Computed values

Task: estimate the r2SCAN+rVV10 result for polar o-Hf0.5Zr0.5O2 with 6.25% of the cations replaced by Y and 1.56% of the O sites left vacant as compensation (-2% biaxially strained (001) film, disorder represented by a single Hf15Zr15Y2O63 SQS, concerted polarization flip, polar and spacer layers exchanging roles).
Answer: average anion displacement relative to the cations 0.559 angstrom and average dynamical charge per anion along the switching path -2.04 e

Q: What does HSE06 (relaxed in HSE06) + transition-state theory with r2SCAN prefactors give for interstitial H in amorphous In-Ga oxide (In:Ga = 1:2) (180-atom sample no. 6) (remark: a learned potential made the glass; the activation energy is too high, to judge by measurements)?
A: The log10 of the defect diffusion coefficient in cm²/s at 100 °C, with the Fermi level at the CBM and trapping at charge -1 is -17.3, the log10 of the defect diffusion coefficient in cm²/s at 200 °C, with the Fermi level at the CBM and trapping at charge -1 is -14.0, the log10 of the defect diffusion coefficient in cm²/s at 300 °C, with the Fermi level at the CBM and trapping at charge -1 is -11.9 and the log10 of the defect diffusion coefficient in cm²/s at 400 °C, with the Fermi level at the CBM and trapping at charge -1 is -10.4.

Task: estimate the DD-PBE0 on HSE06 geometries result for interstitial Re in diamond cubic Si [Fd-3m] (charge -1, spin 1, about Td symmetry, nucleus: Si with 4 Si at 2.35 to 2.36 Å, 8.17 Å from the atom with the most spin, mean of 12 alike) (remark: sensitive to the k-mesh; the isotropic part lacks core polarization).
Answer: isotropic hyperfine constant a(²⁹Si) -3.76 MHz and anisotropic part b of the silicon-29 hyperfine interaction (where A∥ = a + 2b) -0.23 MHz

Q: What does GGA-PBEsol give for substitutional Al on the Au sublattice paired with a single Au vacancy in purple plague [Fm-3m, cubic] (remark: the same calculation in r2SCAN missed its lab check on diffusion in compounds)?
A: The diffusion energy barrier is 1.46 eV and the activation enthalpy of diffusion, ΔH_f + ΔH_m, at stoichiometry and 300 °C is 4.67 eV.

Task: estimate the RPBE//rev-vdW-DF2 result for SiH2Br adsorbed on Sc/Si-terminated ScSi(010) (axes c < a < b) (remark: the same calculation in rev-vdW-DF2 missed its lab check; a bond is so stretched that an adsorbate may be little more than its pieces; some starts fell apart, so it may be short-lived).
Answer: E_form (ref. SiH4(g), HBr(g), H2(g)) -1.92 eV

Q: What does r2SCAN+rVV10 give for the removal of one surface atom as NiF2(g) on F/NiSi(010) (coverage 10.6 atoms nm⁻², clean starting surface, Pnma cell with b shortest) (1.13 nm² surface cell) (remark: not checked against measurements; a rebuilt layer, which a real surface needn't reach; an upper bound; the starting surface has a lower form)?
A: The E_removal (easiest site found, any ligands from the surface) is 5.15 eV.

Q: What does r2SCAN with semicore states give for an O atom (bonded to 1 In and 3 Zn at 1.96 to 2.17 Å) in amorphous InGaZnO4 (defect-free, quenched sample 6) (remark: such values missed their lab check; a learned potential made the glass)?
A: The C_Q (e²qQ/h) of ¹⁷O is -1.27 MHz.

Task: estimate the detailed balance with unit sticking on optB88-vdW//rev-vdW-DF2 result for SiBr2Cl2 adsorbed on Si-terminated C49-TiSi2(021) (axes a < c < b) (remark: the same calculation in rev-vdW-DF2 missed its lab check on binding energies).
Answer: log10(k_d/s⁻¹) for desorption at 200 °C 12.0, log10(k_d/s⁻¹) for desorption at 300 °C 12.8 and log10(k_d/s⁻¹) for desorption at 400 °C 13.3

Task: estimate the HSE result for a titanium interstitial defect (Ti_i) in alpha-gallium nitride (charge +2, spin 1, about C3v symmetry, nucleus: Ga with 4 N at 1.93 to 2.00 Å, 3.94 Å from the atom with the most spin, mean of 3 alike) (remark: the isotropic part lacks core polarization).
Answer: ⁶⁹Ga A-tensor eigenvalue of least magnitude -1.90 MHz, intermediate-magnitude principal value of the ⁶⁹Ga hyperfine tensor -1.94 MHz and principal value of A(⁶⁹Ga) with the greatest magnitude -2.69 MHz

Task: estimate the r2SCAN + transition-state theory with r2SCAN vibrations result for rhodium silicide [Pnma, orthorhombic] (exactly stoichiometric) (remark: this method missed its lab check on diffusion in compounds; a lower path may exist).
Answer: E_a(D_f.u., ∥ b, 300 °C) for net transport of whole formula units, non-tracer 4.21 eV, log10 of the mass-transport (not tracer) diffusion coefficient of whole formula units in cm²/s at 100 °C along the b axis -56.1, log10 of the mass-transport (not tracer) diffusion coefficient of whole formula units in cm²/s at 300 °C along the b axis -36.3, log10 of the mass-transport (not tracer) diffusion coefficient of whole formula units in cm²/s at 400 °C along the b axis -30.8, D_0,b(formula unit), net transport, not tracer 5 cm²/s and b-axis activation volume for net diffusive transport of whole formula units (not tracer diffusion) 0.34 atomic volumes

Q: What does GGA-PBEsol give for perovskite SrTiO3 with 1 La for Sr and 1 Al for Ti in 4 formula units (lowest arrangement found, (111) film clamped to the lattice of SrRuO3, space group P1, pseudocubic axes a ≤ b ≤ c) (remark: not checked against measurements; functionals disagree on how polar it is; for one orientation of the dopants; omits the quantum motion that keeps real SrTiO3 non-polar; includes local shifts around the defects)?
A: The site-averaged Ti polar displacement δ_a is 0.003 angstrom, the polar displacement parallel to b averaged over titanium sites is 0.035 angstrom and the average Ti polar off-centering along c is 0.004 angstrom.

Task: estimate the r2SCAN+rVV10 result for ClF3 adsorbed on Ru(0001), with a full layer of H in fcc hollows (coverage 0.99 per nm², intact) (remark: at best metastable, as a reacted form is lower in r2SCAN+rVV10).
Answer: adsorbate charge state from Bader charge analysis (net charge, electron gain negative) -0.35 e and ΔWF on adsorption 1.13 eV

Task: estimate the r²SCAN result for the Σ37 (610)[001] symmetric tilt grain boundary in fcc Al.
Answer: smallest distance between two Al atoms 2.62 angstrom

Task: estimate the ωB97M-V/SMD//B3LYP-D4 result for Ga-As scission by HOAc (aqueous, GaAs modeled as the cluster Ga(OH)2(H2O)-AsH2) (extra explicit waters: 3, etchant: 1 M, path: new group binds to the metal first) (remark: this method missed its lab check; the change with temperature is unreliable; a lower path may exist; the metal has fewer neighbors than in many solids, so may react far more easily than its film; the metal may hold too few waters; ωB97M-V's barriers on metals are below measured ones).
Answer: activation free energy at 80 °C (largest rise from the reactants or any earlier minimum) 101.4 kJ/mol and log10 of the Eyring rate constant per bond (s⁻¹) at 80 °C and 1 M etchant -2.1

Task: estimate the r2SCAN+SOC result for pyrite-type copper ditelluride (relaxed using the r2SCAN functional).
Answer: ballistic conductance per unit area across the (001) plane 0.329 ×10¹⁵ S/m², ballistic conductance per unit area across the (110) plane 0.337 ×10¹⁵ S/m² and ballistic conductance per unit area across the (111) plane 0.346 ×10¹⁵ S/m²

Q: What does B3LYP-D4/C-PCM give for the third transition state in the aqueous cleavage of the Ga-O bond of Ga(OH)2(H2O)-OIn(OH)2(H2O) (a cluster model of an oxide of In, Ga, Zn or Sn, such as IGZO or ITO) by HF with H3O⁺ (3 further explicit waters, etchant at 1 mol/L, its parts already together, a path on which the metal first binds the new group; at this point: Ga-O breaks and H transfer)?
A: The internuclear distance of the scissile Ga–O bond to the leaving group is 2.367 angstrom and the abs(ν_imag) is 500 cm-1.

Q: What does rev-vdW-DF2 give for the reaction RuO(OH)* + H* → RuO* + H2O* on Ru/Si-terminated CsCl-type RuSi(110) (remark: this method puts whole depositions too far uphill)?
A: The ΔE of reaction with adsorbates at infinite separation is 0.50 eV.

Task: estimate the harmonic transition-state theory on optB88-vdW//rev-vdW-DF2 result for SiH2F2* ⟶ SiH2F* + F* at the Si-terminated (011) facet of PtSi (lattice constants b < a < c) (remark: the same calculation in rev-vdW-DF2 missed its lab check on barriers).
Answer: lg(k_fwd/s⁻¹) at 200 °C 3.9, lg(k_fwd/s⁻¹) at 300 °C 5.2, lg(k_fwd/s⁻¹) at 400 °C 6.1, common logarithm of the rate constant of the back reaction in s⁻¹ per site, at 300 °C and unit coverages -3.0 and reactive sticking coefficient at 300 °C (log10) -7.4

Q: What does GGA-PBEsol give for polar o-HfO2 with 6.25% of the cations replaced by In and 1.56% of the O sites left vacant as compensation (cell relaxed to zero stress, single Hf30In2O63 SQS, all units switched together through Pbcm, oxygen penetrating the cation planes) (remark: the same calculation in r2SCAN+rVV10 missed its lab check; real films switch at far lower fields)?
A: The intrinsic E_c from the steepest slope of the path (forward) is 20.4 MV/cm and the ideal coercive field from the steepest point of the switching energy profile, backward is 18.3 MV/cm.

Q: What does rev-vdW-DF2 with HSE06 band edges give for interstitial C in GeAsSe [Pnna] (with the pure elements as reservoirs) (remark: a lower state may be missing; not checked against measurements)?
A: The formation energy with the Fermi level at midgap is 2.81 eV and the thermodynamically stable charge state at E_F = E_VBM + E_g/2 is 0.00 e.

Q: What does r2SCAN ΔSCF on HSE06 geometries give for an O atom (bonded to 1 C at 1.37 Å and 1 Si at 1.66 Å with an angle of 114°; bonded to the added C; 2.8 Å into the amorphous SiO2 from the interface) at interstitial C (charge +2; 3.9 Å into the amorphous SiO2 from the interface) in a stack of heterostructure of SiO2 on 4H-SiC with (11-20) substrate orientation (remark: atoms' shifts narrowly missed their lab check; one small model of the interface; includes a wider rearrangement of the stack; not converged with the cell's size)?
A: The O 1s binding energy shift with respect to the same atom without the defect is 0.74 eV.

Task: estimate the transition-state theory on optB88-vdW//r2SCAN+rVV10 result for the reaction [C5H7O2]* + MoCl5 → Cl* + [C5H7O2]MoCl4 at a full inhibitor layer of acetylacetone (enol) (bound by Hacac + NH2* → C5H7O2* + NH3; 3.4 per nm²) on a-Si3N4 slab terminated by NH2 (4.3 nm⁻²) and NH (4.3 nm⁻²) (A = 1.16 nm², P = 10 Pa) (remark: not checked against measurements; a higher saddle may lie on the way; from a constrained structure, not a true saddle; its edge-sharing tetrahedra may be unusually reactive; one patch of a glass that a learned potential made; the slab has a lower form; with estimated vibrations).
Answer: log10 of net reaction events per site per second at 250 °C, disregarding competing reactions -26.2, log10 of net reaction events per site per second at 400 °C, disregarding competing reactions -20.7 and log10 of net reaction events per site per second at 550 °C, disregarding competing reactions -17.3

Q: What does r2SCAN+rVV10//rev-vdW-DF2 give for the reaction Rh(acac)(cod)* → Rh(cod)* + acac* on Rh(111) (acac: acetylacetonate, cod: 1,5-cyclooctadiene) (remark: the same calculation in rev-vdW-DF2 missed its lab check; the slab's lower magnetic state isn't used)?
A: The E_a from the adsorbed reactant is 0.48 eV and the transition-state energy referenced to the vapor-phase reactant is -2.90 eV.

Q: What does B2GP-PLYP-D3(BJ)//ωB97X-D3(BJ) give for the gas-phase ion-pair formation e⁻ + MoH2Cl4 → MoH2Cl3⁺ (rearranged) + Cl⁻ + e⁻ (remark: not checked against measurements; the neutral has a lower form)?
A: The thermochemical threshold at 0 K is 6.91 eV.

Task: estimate the r2SCAN with HSE06 band edges result for bismuth on the magnesium site (Bi_Mg) in rock-salt magnesium oxide (at the chemical-potential limit giving the lowest formation energy, Δμ(Bi) = 0 eV, Δμ(Mg) = -3.81 eV (elemental references)) (remark: an unsure finite-size correction; not checked against measurements).
Answer: energy of formation for net charge +3 with the electron chemical potential at the VBM -2.83 eV and energy of formation for net charge +2 with the electron chemical potential at the VBM -1.52 eV

Task: estimate the r2SCAN+rVV10 result for a slab model of the orthorhombic Pca21 HfO2 (100) surface (free-standing, 6 cation layers) (P ∥ c, 4 H2O(ads) per face, 25 Å² cell) (remark: not checked against measurements).
Answer: Δd_1,2/d_bulk (cation layers counted from the surface, average of both surfaces) 0.1 %, Δd_2,3/d_bulk (cation layers counted from the surface, average of both surfaces) 0.0 % and Δd_3,4/d_bulk (cation layers counted from the surface, average of both surfaces) 0.0 %

Task: estimate the RPBE ΔSCF on r2SCAN+rVV10 geometries result for a surface Ti atom (bonded to 5 N, and to Cl of the adsorbate; 0.1 Å above the adsorbate-free surface's top heavy atom; one of 2 alike) beside the adsorbed product of the step MoO2Cl* → MoO2* + Cl* (earlier: MoO2Cl2 dissociates at its bond to Cl) on bare TiN(100) surface (adsorbate coverage of 0.86 per nm²) (remark: its lab check passed, but had no case like this; the product may have lower forms).
Answer: Ti 2p3/2 core-level shift with respect to the substrate line 0.54 eV

Q: What does r2SCAN+rVV10 give for an inhibitor layer of butyl(dimethylamino)dimethylsilane (bound by SiMe2(nBu)(NMe2) → SiC8H20N* + ½ H2) on clean Mo(110) (surface cell area 1.54 nm², 0.7 molecules nm⁻²)?
A: The mean Si-Mo bond length to the surface is 3.18 angstrom, the mean C-Mo bond length to the surface is 2.39 angstrom, the mean N-Mo bond length to the surface is 2.38 angstrom, the mean net Bader charge of the largest adsorbed fragment per molecule is -0.68 e and the change in the surface-normal dipole moment per cell compared with the uninhibited surface, positive if its positive end is on the vacuum side is 0.91 e Å.

Q: What does PBE0-D3(BJ)//ωB97X-D3(BJ) give for the gas-phase dissociative electron attachment e⁻ + HfCp2Cl → HfCp2⁻ + Cl (remark: not checked against measurements)?
A: The thermochemical threshold at 0 K is 5.07 eV.

Task: estimate the PBEsol + Landauer transport result for the (30-34)[1-210] symmetric tilt grain boundary of hcp Ti (remark: the same calculation in r2SCAN missed its lab check; its magnetic state is unsure).
Answer: spin-resolved specific resistance (spin up) 4.95 fΩ m² and spin-down areal resistance 4.95 fΩ m²

Task: estimate the rev-vdW-DF2 on r2SCAN+rVV10 geometries result for one H2O molecule in Si2N2O in the amorphous state (lowest-energy interstitial site of one cell, centre 3.14 Å from the nearest pristine host atom, shortest contact with the host H···N 2.48 Å) (remark: not checked against measurements; a learned potential made the glass; for the intact gas, which may also react with the glass).
Answer: E(host + dissolved gas) − E(host) − E(free gas) -0.58 eV

Task: estimate the rev-vdW-DF2 result for SiI3N(CH3)2 surface species on a TaSi2(10-12) slab with silicon termination.
Answer: shortest interfacial I–Ta bond, adsorbate I to surface Ta 3.04 angstrom, C–N bond length in the adsorbate 1.48 angstrom, N–Si bond length in the adsorbate 1.76 angstrom and maximum Si-I bond length within the adsorbate 2.53 angstrom